Computed values

[r2SCAN+rVV10] LiAg₂LaCl₆ (#146): principal EFG component Vzz at the Li site = 0.00 ×10²¹ V/m², principal EFG component Vzz at the La site = 0.23 ×10²¹ V/m², asymmetry parameter of the electric field gradient at La = 0.00, magnitude of the La quadrupole coupling constant = 1.15 MHz, max. NQR freq. (La) = 0.247 MHz
[r2SCAN+rVV10] Cs₂RbAu₃Bi₂ (#166): principal EFG component Vzz at the Cs site = 6.02 ×10²¹ V/m², asymmetry parameter of the electric field gradient at Cs = 0.00, magnitude of the Cs quadrupole coupling constant = 0.499 MHz, max. NQR freq. (Cs) = 0.107 MHz, principal EFG component Vzz at the Rb site = -2.02 ×10²¹ V/m², asymmetry parameter of the electric field gradient at Rb = 0.00
[r2SCAN] BaRh₂In₂ (#70): principal EFG component Vzz at the In site = 20.9 ×10²¹ V/m², asymmetry parameter of the electric field gradient at In = 0.66, magnitude of the In quadrupole coupling constant = 391 MHz, max. NQR freq. (In) = 62.8 MHz
[r2SCAN+rVV10] C₁₂H₈CuN₈NiO₄ (#15): principal EFG component Vzz at the Cu site = -9.63 ×10²¹ V/m², asymmetry parameter of the electric field gradient at Cu = 0.23, magnitude of the Cu quadrupole coupling constant = 51.2 MHz, max. NQR freq. (Cu) = 25.8 MHz, principal EFG component Vzz at the Ni site = -0.59 ×10²¹ V/m², asymmetry parameter of the electric field gradient at Ni = 0.07
[r2SCAN+rVV10] PbCd₂Br₆ (#12): principal EFG component Vzz at the Pb site = 7.03 ×10²¹ V/m², asymmetry parameter of the electric field gradient at Pb = 0.80, principal EFG component Vzz at the Cd site = 1.61 ×10²¹ V/m², asymmetry parameter of the electric field gradient at Cd = 0.56
[r2SCAN] Y₆BSe₅ (#12): principal EFG component Vzz at the B site = -0.03 ×10²¹ V/m²
[r2SCAN+U] ZnCoTeO₆ (#163): principal EFG component Vzz at the Zn site = -1.09 ×10²¹ V/m², asymmetry parameter of the electric field gradient at Zn = 0.00, magnitude of the Zn quadrupole coupling constant = 3.22 MHz, max. NQR freq. (Zn) = 0.966 MHz, principal EFG component Vzz at the Co site = 13.6 ×10²¹ V/m², asymmetry parameter of the electric field gradient at Co = 0.02
[r2SCAN] LiHoO₂ (#14): principal EFG component Vzz at the Li site = 0.36 ×10²¹ V/m², asymmetry parameter of the electric field gradient at Li = 0.91, magnitude of the Li quadrupole coupling constant = 0.346 MHz, max. NQR freq. (Li) = 0.195 MHz
[r2SCAN] SrCu₃Au₂ (#191): principal EFG component Vzz at the Sr site = 9.35 ×10²¹ V/m², asymmetry parameter of the electric field gradient at Sr = 0.00, magnitude of the Sr quadrupole coupling constant = 68.9 MHz, max. NQR freq. (Sr) = 11.5 MHz, principal EFG component Vzz at the Cu site = 5.44 ×10²¹ V/m², asymmetry parameter of the electric field gradient at Cu = 0.29
[r2SCAN+U] BaMnIrO6 (P312): principal EFG component Vzz at the Ba site = -13.5 ×10²¹ V/m², asymmetry parameter of the electric field gradient at Ba = 0.00, magnitude of the Ba quadrupole coupling constant = 77.3 MHz, max. NQR freq. (Ba) = 38.7 MHz, principal EFG component Vzz at the Mn site = 1.34 ×10²¹ V/m², asymmetry parameter of the electric field gradient at Mn = 0.00
[r2SCAN+rVV10] Ca5Y3Se8 (R-3m): principal EFG component Vzz at the Y site = -0.26 ×10²¹ V/m², asymmetry parameter of the electric field gradient at Y = 0.16
[r2SCAN] MnFe3Co4 (Im-3m): principal EFG component Vzz at the Mn site = 0.00 ×10²¹ V/m², principal EFG component Vzz at the Fe site = -0.93 ×10²¹ V/m², asymmetry parameter of the electric field gradient at Fe = 0.00, principal EFG component Vzz at the Co site = -1.42 ×10²¹ V/m², asymmetry parameter of the electric field gradient at Co = 0.00, magnitude of the Co quadrupole coupling constant = 14.4 MHz
[r2SCAN] BaSr₂Au₄ (#71): principal EFG component Vzz at the Ba site = 2.78 ×10²¹ V/m², asymmetry parameter of the electric field gradient at Ba = 0.01, magnitude of the Ba quadrupole coupling constant = 15.9 MHz, max. NQR freq. (Ba) = 7.94 MHz, principal EFG component Vzz at the Sr site = -1.16 ×10²¹ V/m², asymmetry parameter of the electric field gradient at Sr = 0.65
[r2SCAN+rVV10] Mg2In2SeS4 (P-3m1): principal EFG component Vzz at the Mg site = 0.188 ×10²¹ V/m², asymmetry parameter of the electric field gradient at Mg = 0.00, magnitude of the Mg quadrupole coupling constant = 0.906 MHz, max. NQR freq. (Mg) = 0.272 MHz, principal EFG component Vzz at the In site = -11.0 ×10²¹ V/m², asymmetry parameter of the electric field gradient at In = 0.00
[r2SCAN] CaCoAgGe (#129): principal EFG component Vzz at the Ca site = -1.50 ×10²¹ V/m², asymmetry parameter of the electric field gradient at Ca = 0.00, magnitude of the Ca quadrupole coupling constant = 1.48 MHz, max. NQR freq. (Ca) = 0.317 MHz, principal EFG component Vzz at the Co site = -1.57 ×10²¹ V/m², asymmetry parameter of the electric field gradient at Co = 0.00
[r2SCAN] Sc₃HfNi₄ (#139): principal EFG component Vzz at the Ni site = -0.15 ×10²¹ V/m², asymmetry parameter of the electric field gradient at Ni = 0.42, magnitude of the Ni quadrupole coupling constant = 0.578 MHz, max. NQR freq. (Ni) = 0.297 MHz
[r2SCAN] CaRhBN (#129): principal EFG component Vzz at the Ca site = -0.62 ×10²¹ V/m², asymmetry parameter of the electric field gradient at Ca = 0.00, magnitude of the Ca quadrupole coupling constant = 0.614 MHz, max. NQR freq. (Ca) = 0.132 MHz, principal EFG component Vzz at the Rh site = 1.55 ×10²¹ V/m², asymmetry parameter of the electric field gradient at Rh = 0.00
[r2SCAN] TlAcTeO₆ (#163): principal EFG component Vzz at the O site = 9.89 ×10²¹ V/m², asymmetry parameter of the electric field gradient at O = 0.79, magnitude of the O quadrupole coupling constant = 6.12 MHz, max. NQR freq. (O) = 1.68 MHz
[r2SCAN+rVV10] Ag2SiTe3 (Cc): principal EFG component Vzz at the Si site = -2.44 ×10²¹ V/m², asymmetry parameter of the electric field gradient at Si = 0.82
[r2SCAN] RaLa2ZnO5 (I4/mcm): principal EFG component Vzz at the Ra site = -16.5 ×10²¹ V/m², asymmetry parameter of the electric field gradient at Ra = 0.00, principal EFG component Vzz at the La site = 8.30 ×10²¹ V/m², asymmetry parameter of the electric field gradient at La = 0.01, magnitude of the La quadrupole coupling constant = 41.4 MHz, max. NQR freq. (La) = 8.86 MHz
[r2SCAN] ZnGaON (Pmc21): principal EFG component Vzz at the N site = 1.40 ×10²¹ V/m², asymmetry parameter of the electric field gradient at N = 0.79, magnitude of the N quadrupole coupling constant = 0.692 MHz, max. NQR freq. (N) = 0.655 MHz
[r2SCAN] BiTiS₂ (#13): principal EFG component Vzz at the Bi site = 70.8 ×10²¹ V/m², asymmetry parameter of the electric field gradient at Bi = 0.07, magnitude of the Bi quadrupole coupling constant = 722 MHz, max. NQR freq. (Bi) = 120 MHz, principal EFG component Vzz at the Ti site = -2.76 ×10²¹ V/m², asymmetry parameter of the electric field gradient at Ti = 0.06
[r2SCAN] Sr3Th2UN6 (C2/m): principal EFG component Vzz at the Th site = 47.6 ×10²¹ V/m², asymmetry parameter of the electric field gradient at Th = 0.01, magnitude of the Th quadrupole coupling constant = 3577 MHz, max. NQR freq. (Th) = 1073 MHz
[r2SCAN+U] Ca₂NiVO₆ (#11): principal EFG component Vzz at the Ni site = 1.59 ×10²¹ V/m², asymmetry parameter of the electric field gradient at Ni = 0.53, magnitude of the Ni quadrupole coupling constant = 6.21 MHz, max. NQR freq. (Ni) = 3.25 MHz, principal EFG component Vzz at the V site = 3.43 ×10²¹ V/m², asymmetry parameter of the electric field gradient at V = 0.14
[r2SCAN] Zr₃FeZn (#69): principal EFG component Vzz at the Fe site = -1.29 ×10²¹ V/m², asymmetry parameter of the electric field gradient at Fe = 0.07, principal EFG component Vzz at the Zn site = -1.44 ×10²¹ V/m², asymmetry parameter of the electric field gradient at Zn = 0.96, magnitude of the Zn quadrupole coupling constant = 4.24 MHz, max. NQR freq. (Zn) = 1.13 MHz
[r2SCAN+rVV10] CsLi₂OsBr₈ (#2): principal EFG component Vzz at the Cs site = -4.67 ×10²¹ V/m², asymmetry parameter of the electric field gradient at Cs = 0.13, magnitude of the Cs quadrupole coupling constant = 0.387 MHz, max. NQR freq. (Cs) = 0.083 MHz, principal EFG component Vzz at the Li site = -0.082 ×10²¹ V/m², asymmetry parameter of the electric field gradient at Li = 0.75
[r2SCAN+U] Cs₄PbNp₃O₁₂ (#229): principal EFG component Vzz at the Cs site = 8.76 ×10²¹ V/m², asymmetry parameter of the electric field gradient at Cs = 0.00, magnitude of the Cs quadrupole coupling constant = 0.726 MHz, max. NQR freq. (Cs) = 0.156 MHz, principal EFG component Vzz at the Pb site = 0.00 ×10²¹ V/m²
[r2SCAN] Ru₂GaAs (#123): principal EFG component Vzz at the Ru site = 0.55 ×10²¹ V/m², asymmetry parameter of the electric field gradient at Ru = 0.00, magnitude of the Ru quadrupole coupling constant = 6.07 MHz, max. NQR freq. (Ru) = 1.82 MHz, principal EFG component Vzz at the Ga site = 0.72 ×10²¹ V/m², asymmetry parameter of the electric field gradient at Ga = 0.00
[r2SCAN] Rb₂TiMoN₄ (#82): principal EFG component Vzz at the Ti site = 1.04 ×10²¹ V/m², asymmetry parameter of the electric field gradient at Ti = 0.00, magnitude of the Ti quadrupole coupling constant = 6.24 MHz, max. NQR freq. (Ti) = 1.34 MHz, principal EFG component Vzz at the Mo site = 1.26 ×10²¹ V/m², asymmetry parameter of the electric field gradient at Mo = 0.00
[r2SCAN] Y6NiAl2 (P-62m): principal EFG component Vzz at the Ni site = 7.61 ×10²¹ V/m², asymmetry parameter of the electric field gradient at Ni = 0.00, magnitude of the Ni quadrupole coupling constant = 29.8 MHz, max. NQR freq. (Ni) = 14.9 MHz, principal EFG component Vzz at the Al site = 3.32 ×10²¹ V/m², asymmetry parameter of the electric field gradient at Al = 0.00
[r2SCAN] SrSc(BO₃)₂ (#148): principal EFG component Vzz at the O site = 2.89 ×10²¹ V/m², asymmetry parameter of the electric field gradient at O = 0.82, magnitude of the O quadrupole coupling constant = 1.79 MHz, max. NQR freq. (O) = 0.487 MHz
[r2SCAN+U] CuCrO2 (P63/mmc): principal EFG component Vzz at the Cu site = -7.98 ×10²¹ V/m², asymmetry parameter of the electric field gradient at Cu = 0.00, magnitude of the Cu quadrupole coupling constant = 42.4 MHz, max. NQR freq. (Cu) = 21.2 MHz, principal EFG component Vzz at the Cr site = 1.43 ×10²¹ V/m², asymmetry parameter of the electric field gradient at Cr = 0.16